Task: estimate the PBEsol+DMFT result for Ni₃PtFe₂Mn₄ (P4mm).
Answer: maximum long-time d-shell magnetic moment in the paramagnetic phase 3.410 μ_B and max. instantaneous d moment 3.593 μ_B

Task: estimate the r2SCAN meta-GGA result for Rb on the K site in orthorhombic CsKSb3 (Fmmm) (1 out of 6).
Answer: substitution energy -0.1 eV